Calculated properties

Calculations on Y$_{2}$Ru$_{3}$Si$_{5}$ in P4/mnc, No. 128 with r²SCAN yield a formation enthalpy of -0.90 eV atom⁻¹. Calculations on MgZnTe$_{2}$ in Pnma, No. 62 with r2SCAN+rVV10 yield a formation enthalpy of -0.64 eV atom⁻¹. With r2SCAN+U, we obtain for BaLaFe$_{2}$O$_{6}$ in Fm-3m, No. 225 a formation enthalpy of -2.48 eV atom⁻¹. With r²SCAN, we obtain for CsNaN$_{4}$ in I4$_{1}$/amd, No. 141 a formation enthalpy of -0.14 eV atom⁻¹. Calculations on Li$_{6}$TlNbO$_{6}$ in R-3m, No. 166 with r²SCAN yield a formation enthalpy of -2.19 eV atom⁻¹. Calculations on C12H9BBr6MoN4O2 in P-1 with r2SCAN+rVV10 yield a formation enthalpy of -0.05 eV atom⁻¹. With r²SCAN, we obtain for Y4MgRh3O12 in P-1 a formation enthalpy of -2.63 eV atom⁻¹. With r²SCAN, we obtain for CsFeRuAs2 in I-4m2 a formation enthalpy of -0.41 eV atom⁻¹.